crystal & system & theory & d(Mo–Cl) at the transition state for the bond being cleaved [Å] & magnitude of the TS imaginary frequency with the slab atoms held fixed [cm-1] & Q$_{ads}$^TS (Bader, net) [e] & ZPE correction to E$_{a}$,fwd [eV] \\
\hline
bond-breaking step MoCl$_{4}$* → MoCl$_{3}$* + Cl* on silicon-precovered molybdenum (321), 5.4 Si nm⁻² & surface cell area 1.11 nm² & rev-vdW-DF2 & 3.09 & 63 & -1.41 & -0.01 \\